Computed values

At the PET-OMat-S (machine-learned potential) level, zircon-type ScPO4 (space group I41/amd) (-1% biaxial strain in the (001) plane) shows an E_strain of 1.584 meV atom⁻¹ and an average in-plane normal stress (+ tensile, − compressive) of -2.404 GPa.
At the rev-vdW-DF2 level, lead(II) oxide (PbO) (space group Pmn2_1) (+0.75% biaxial strain in the (010) plane) shows an E_strain of 0.274 meV atom⁻¹ and an average in-plane normal stress (+ tensile, − compressive) of 0.490 GPa.
At the MACE-MPA-0 (machine-learned potential) level, InGaTe2 (space group I222) (-1% biaxial strain in the (010) plane) shows an E_strain of 0.909 meV atom⁻¹ and an average in-plane normal stress (+ tensile, − compressive) of -0.471 GPa.
According to Tersoff (force field), Ge5Si (space group P-3m1) (-3% biaxial strain in the (0001) plane) has an E_strain of 24.94 meV atom⁻¹ and an average in-plane normal stress (+ tensile, − compressive) of -6.257 GPa.
According to GFN1-xTB (tight binding), delta′-dititanium nitride (-1% biaxial strain in the (001) plane) has an E_strain of 1.579 meV atom⁻¹ and an average in-plane normal stress (+ tensile, − compressive) of -2.291 GPa.
According to r2SCAN+rVV10, La2Si2O7 (space group Fd-3m) (-1.6% uniaxial strain along [001]) has an E_strain of 2.048 meV atom⁻¹ and an applied uniaxial stress (σ > 0 for tension) of -3.613 GPa.
According to r2SCAN, CdHgSTe (space group P3m1) (-0.8% biaxial strain in the (0001) plane) has an E_strain of 1.037 meV atom⁻¹ and an average in-plane normal stress (+ tensile, − compressive) of -0.615 GPa.
At the PET-OMat-S+D3(BJ) (machine-learned potential) level, HZO (HfZrO4) (space group P2_1/m) (+1.6% biaxial strain in the (001) plane) shows an E_strain of 4.826 meV atom⁻¹ and an average in-plane normal stress (+ tensile, − compressive) of 4.144 GPa.
At the SevenNet-l3i5 (machine-learned potential) level, FeRu (space group P4/mmm) (-1% uniaxial strain along [100]) shows an E_strain of 0.845 meV atom⁻¹ and an applied uniaxial stress (σ > 0 for tension) of -2.363 GPa.
At the PW91 level, rhombohedral BaTiO3 (space group R3m) (-3% uniaxial strain along [0001]) shows an E_strain of 8.669 meV atom⁻¹ and an applied uniaxial stress (σ > 0 for tension) of -6.852 GPa.
According to PBE+D3, BiSb3Se6 (space group R3m) (+1.5% shear strain between [1-100] and [0001]) has an E_strain of 0.415 meV atom⁻¹ and a shear stress τ of 0.327 GPa.
According to rigid-ion Morse (force field), SnGeSi2O8 (space group Cmm2) (+1.2% uniaxial strain along [100]) has an E_strain of 1.581 meV atom⁻¹ and an applied uniaxial stress (σ > 0 for tension) of 4.392 GPa.
According to RPBE, Cu2InAlO4 (space group C2/m) (+0.5% biaxial strain in the (001) plane) has an E_strain of 0.499 meV atom⁻¹ and an average in-plane normal stress (+ tensile, − compressive) of 1.247 GPa.
According to PBEsol, zincblende aluminum nitride (+0.75% biaxial strain in the (111) plane) has an E_strain of 1.712 meV atom⁻¹ and an average in-plane normal stress (+ tensile, − compressive) of 3.595 GPa.
At the PBEsol level, CoNi4Si10 (space group Immm) (-1% biaxial strain in the (010) plane) shows an E_strain of 1.576 meV atom⁻¹ and an average in-plane normal stress (+ tensile, − compressive) of -1.828 GPa.
According to PBE, Zn7S2Se5 (space group R3m) (+1.5% uniaxial strain along [0001]) has an E_strain of 1.333 meV atom⁻¹ and an applied uniaxial stress (σ > 0 for tension) of 1.448 GPa.
At the PBEsol level, Rb2Pd3Se4 (space group Fddd) (+1% uniaxial strain along [010]) shows an E_strain of 0.224 meV atom⁻¹ and an applied uniaxial stress (σ > 0 for tension) of 0.288 GPa.
At the r2SCAN+rVV10 level, paraelectric antimony sulfoiodide (+1.2% uniaxial strain along [010]) shows an E_strain of 0.720 meV atom⁻¹ and an applied uniaxial stress (σ > 0 for tension) of 0.645 GPa.
At the PBEsol level, MgCuP (space group Pnma) (-1% biaxial strain in the (100) plane) shows an E_strain of 2.202 meV atom⁻¹ and an average in-plane normal stress (+ tensile, − compressive) of -2.381 GPa.
According to EAM (force field), CoFe (space group P-3m1) (-0.5% biaxial strain in the (10-10) plane) has an E_strain of 0.350 meV atom⁻¹ and an average in-plane normal stress (+ tensile, − compressive) of -1.101 GPa.
At the MEAM (force field) level, palladium (Pd) (-3% biaxial strain in the (001) plane) shows an E_strain of 14.76 meV atom⁻¹ and an average in-plane normal stress (+ tensile, − compressive) of -5.841 GPa.
According to MACE-MPA-0 (machine-learned potential), MgZn3S3Te (space group P3m1) (+3% uniaxial strain along [11-20]) has an E_strain of 3.620 meV atom⁻¹ and an applied uniaxial stress (σ > 0 for tension) of 1.666 GPa.
According to PBE+D3(BJ), SrSbSe2F (space group P4/nmm) (+1.2% biaxial strain in the (001) plane) has an E_strain of 2.328 meV atom⁻¹ and an average in-plane normal stress (+ tensile, − compressive) of 1.341 GPa.
At the PBE level, HfSi2O6 (space group C222) (+2% uniaxial strain along [010]) shows an E_strain of 1.656 meV atom⁻¹ and an applied uniaxial stress (σ > 0 for tension) of 1.580 GPa.